compound	system	functional	remark	saddle-point energy with respect to the gaseous reactant [eV]
the reaction MoO2Br2* → MoO2Br* + Br* on Mo(110) precovered with 10.7 CO per nm²	1.12 nm² cell	rev-vdW-DF2	this method missed its lab check on clean surfaces' barriers; the saddle has no imaginary mode on a rigid slab; any barrier to entering the layer is left out	-0.88
reaction Ru(cymene)(chd)* → Ru(chd)* + cymene* on Ru(10-15) precovered with 5.9 NH per nm²	1.69 nm² cell, chd: 1,3-cyclohexadiene, cymene: p-cymene	rev-vdW-DF2	this method missed its lab check on clean surfaces' barriers; the barrier may be far too high, as the path may not begin at the reactant's lowest pose; the layer rearranges into a higher form than its reference, and a lower one may exist; the search may have missed a lower arrangement of the layer	-1.20
dissociation of adsorbed AlH3(N(CH3)3) into adsorbed AlH3 and adsorbed N(CH3)3 on Ir(111) with 6.8 Cl nm⁻² preadsorbed	1.03 nm² cell	rev-vdW-DF2	this method missed its lab check on clean surfaces' barriers; only an estimate, as no saddle converged	-2.80